1. amorphous In-Ga-Zn-O (In:Ga:Zn = 2:2:1), O atom (bonded to 1 In, 1 Ga and 1 Zn at 1.81 to 2.11 Å), no defects, quench #1: DFT (r2SCAN) (remark: such values missed their lab check; a learned potential made the glass) quadrupole coupling C_Q of ¹⁷O 6.14 MHz, field-gradient asymmetry η 0.03
2. amorphous In-Ga-Zn-O (In:Ga:Zn = 2:3:1), O atom (bonded to 2 Ga and 1 Zn; 2.80 Å from the defect) at an O vacancy holding one H (charge -1; as H on metal; the missing O was bonded to 1 In and 2 Ga; nearest metals Ga at 2.0 Å, In at 2.1 Å, Ga at 2.2 Å, Ga at 2.6 Å and Ga at 3.4 Å): LAK on r²SCAN geometries (remark: such values missed their lab check; a learned potential made the glass; it may ionize in a larger cell; metals trap two of the electrons, and in HSE06 such forms are almost never as stable as charge +1) quadrupole coupling C_Q of ¹⁷O 4.95 MHz
3. non-crystalline InGaZnO4 formed by cooling at 3 kelvin per picosecond, O atom (bonded to 2 In, 1 Ga and 1 Zn; 3.43 Å from the defect) at an O vacancy holding two H (charge 0; as two H on metals; the missing O was bonded to 1 In, 1 Ga and 1 Zn; nearest metals Zn at 2.1 Å, In at 2.1 Å, Zn at 2.7 Å, Ga at 3.0 Å and Ga at 3.1 Å): DFT (r2SCAN) (remark: such values missed their lab check; a learned potential made the glass) quadrupole coupling C_Q of ¹⁷O 2.18 MHz, field-gradient asymmetry η 0.60
4. amorphous oxide of In and Zn in the atomic ratio 1:3, O atom (bonded to 1 In and 4 Zn at 1.98 to 2.40 Å), no defects, quench #2: HSE06 on r²SCAN geometries (remark: such values missed their lab check; a learned potential made the glass) quadrupole coupling C_Q of ¹⁷O 2.30 MHz
5. amorphous In-Ga-Zn-O (In:Ga:Zn = 5:1:3), O atom (bonded to 3 In; 3.94 Å from the defect) at an O vacancy holding one H (charge +1; as H on metal; the missing O was bonded to 3 In and 1 Zn; nearest metals In at 2.0 Å, In at 2.4 Å, In at 2.5 Å, Zn at 2.9 Å and In at 3.4 Å): LAK on r²SCAN geometries (remark: such values missed their lab check; a learned potential made the glass; the structure isn't a minimum in HSE06) quadrupole coupling C_Q of ¹⁷O 3.49 MHz
6. amorphous oxide of In and Zn in the atomic ratio 2:1, O atom (bonded to 3 In and 1 Zn; 2.67 Å from the defect) at interstitial H (charge -1; as H on metal; nearest metals In at 1.8 Å, In at 2.1 Å, In at 2.7 Å, Zn at 3.1 Å and Zn at 3.4 Å): LAK on r²SCAN geometries (remark: such values missed their lab check; a learned potential made the glass; usually not the lowest form at this charge) quadrupole coupling C_Q of ¹⁷O 2.75 MHz
7. amorphous In-Ga-Zn-O (In:Ga:Zn = 3:1:2), O atom (bonded to 2 In, 1 Ga and 1 Zn at 1.81 to 2.32 Å), no defects, quench #7: HSE06 on r²SCAN geometries (remark: such values missed their lab check; a learned potential made the glass) quadrupole coupling C_Q of ¹⁷O -3.52 MHz
8. amorphous In-Ga-Zn-O (In:Ga:Zn = 3:2:1), O atom (bonded to 3 In; 2.92 Å from the defect) at an O vacancy (charge +2; the missing O was bonded to 2 In, 1 Ga and 1 Zn; nearest metals Zn at 2.5 Å, In at 2.8 Å, Ga at 2.8 Å, In at 3.3 Å and In at 3.5 Å): LAK on r²SCAN geometries (remark: such values missed their lab check; a learned potential made the glass; includes a lasting rearrangement of the glass) quadrupole coupling C_Q of ¹⁷O 4.65 MHz
9. amorphous oxide of In and Zn in the atomic ratio 1:1, O atom (bonded to 3 In and 1 Zn; to 3 In without the defect; 2.57 Å from the defect) at interstitial H (charge -1; as H on metal; nearest metals In at 1.8 Å, In at 2.0 Å, In at 2.9 Å, In at 2.9 Å and In at 3.0 Å): LAK on r²SCAN geometries (remark: such values missed their lab check; a learned potential made the glass; usually not the lowest form at this charge) quadrupole coupling C_Q of ¹⁷O 2.02 MHz
10. amorphous In-Ga-Zn-O (In:Ga:Zn = 1:2:1), O atom (bonded to 2 Ga and 1 Zn; 2.56 Å from the defect) at interstitial H (charge -1; as H on metal; nearest metals In at 1.8 Å, Ga at 2.2 Å, Ga at 2.7 Å, Zn at 3.1 Å and In at 3.1 Å): LAK on r²SCAN geometries (remark: such values missed their lab check; a learned potential made the glass; usually not the lowest form at this charge) quadrupole coupling C_Q of ¹⁷O 4.23 MHz
11. amorphous In-Ga-Zn-O (In:Ga:Zn = 4:1:1), O atom (bonded to 1 In and 3 Zn; 2.83 Å from the defect) at interstitial H (charge -1; as H on metal; nearest metals In at 1.8 Å, Zn at 2.1 Å, In at 2.6 Å, Zn at 2.8 Å and In at 3.0 Å): DFT (r2SCAN) (remark: such values missed their lab check; a learned potential made the glass; usually not the lowest form at this charge) quadrupole coupling C_Q of ¹⁷O -1.61 MHz, field-gradient asymmetry η 0.53
12. amorphous In-Ga-Zn-O (In:Ga:Zn = 2:1:1), O atom (bonded to 3 In and 1 Ga at 1.92 to 2.27 Å), no defects, quench #5: r²SCAN with semicore states (remark: such values missed their lab check; a learned potential made the glass) quadrupole coupling C_Q of ¹⁷O 3.68 MHz
13. amorphous In-Ga-Zn-O (In:Ga:Zn = 1:3:2), O atom (bonded to 1 In and 2 Ga; 3.30 Å from the defect) at an O vacancy holding one H (charge +1; as H on metal; the missing O was bonded to 2 In, 1 Ga and 1 Zn; nearest metals Ga at 1.7 Å, In at 2.1 Å, In at 2.6 Å, Zn at 2.6 Å and Ga at 3.7 Å): HSE06 on r²SCAN geometries (remark: such values missed their lab check; a learned potential made the glass) quadrupole coupling C_Q of ¹⁷O 4.61 MHz
14. amorphous In-Zn oxide (In:Zn = 1:2), O atom (neighbours Zn at 1.96 Å (which has 4 O), Zn at 2.04 Å (5 O), Zn at 2.06 Å (4 O), Zn at 2.09 Å (4 O), In at 2.63 Å (5 O); 3.93 Å from the defect) at an O vacancy holding one H (charge -1; as H on metal; the missing O was bonded to 4 In; nearest metals In at 1.9 Å, In at 2.2 Å, In at 2.3 Å, In at 2.7 Å and Zn at 2.9 Å): LAK on r²SCAN geometries (remark: such values missed their lab check; a learned potential made the glass; it may ionize in a larger cell; metals trap two of the electrons, and in HSE06 such forms are almost never as stable as charge +1) quadrupole coupling C_Q of ¹⁷O 3.00 MHz, field-gradient asymmetry η 0.86
15. amorphous Ga2O3, O atom (neighbours Ga at 1.87 Å (which has 3 O), Ga at 1.87 Å (4 O), Ga at 1.94 Å (5 O); 2.42 Å from the defect) at an O vacancy (charge 0; the missing O was bonded to 3 Ga; nearest metals Ga at 1.3 Å, Ga at 1.7 Å, Ga at 3.0 Å, Ga at 3.2 Å and Ga at 3.3 Å): LAK on r²SCAN geometries (remark: such values missed their lab check; a learned potential made the glass; includes a lasting rearrangement of the glass) quadrupole coupling C_Q of ¹⁷O 5.54 MHz, field-gradient asymmetry η 0.29
16. amorphous In-Ga-Zn-O (In:Ga:Zn = 1:1:4), O atom (bonded to 1 In, 1 Ga and 1 Zn at 1.82 to 2.21 Å), no defects, quench #2: HSE06 on r²SCAN geometries (remark: such values missed their lab check; a learned potential made the glass) quadrupole coupling C_Q of ¹⁷O 5.49 MHz
17. amorphous In2O3, O atom (bonded to 3 In; 3.08 Å from the defect) at an O vacancy holding one H (charge +1; as H on metal; the missing O was bonded to 3 In; nearest metals In at 2.0 Å, In at 2.2 Å, In at 2.5 Å, In at 3.2 Å and In at 3.7 Å): HSE06 on r²SCAN geometries (remark: such values missed their lab check; a learned potential made the glass) quadrupole coupling C_Q of ¹⁷O 5.66 MHz
18. amorphous oxide of Ga and Zn in the atomic ratio 5:1, O atom (bonded to 3 Ga; to 2 Ga and 1 Zn without the defect; 3.00 Å from the defect) at interstitial H (charge -1; as H on metal; nearest metals Ga at 1.5 Å, Ga at 1.8 Å, Ga at 3.0 Å, Ga at 3.1 Å and Ga at 3.2 Å): DFT (r2SCAN) (remark: such values missed their lab check; a learned potential made the glass; usually not the lowest form at this charge; the sign means little, as η is near 1) quadrupole coupling C_Q of ¹⁷O 3.66 MHz, field-gradient asymmetry η 0.98
19. amorphous oxide of Ga and Zn in the atomic ratio 1:1, O atom (bonded to 2 Ga and 1 Zn; 3.09 Å from the defect) at an O vacancy (charge 0; the missing O was bonded to 2 Ga and 1 Zn; nearest metals Zn at 1.6 Å, Ga at 1.6 Å, Ga at 2.7 Å, Zn at 3.7 Å and Ga at 3.7 Å): LAK on r²SCAN geometries (remark: such values missed their lab check; a learned potential made the glass) quadrupole coupling C_Q of ¹⁷O 3.97 MHz
20. amorphous In-Ga-Zn-O (In:Ga:Zn = 1:1:2), O atom (bonded to 3 In and 1 Zn at 1.97 to 2.22 Å), no defects, quench #4: DFT (r2SCAN) (remark: such values missed their lab check; a learned potential made the glass) quadrupole coupling C_Q of ¹⁷O -2.98 MHz, field-gradient asymmetry η 0.55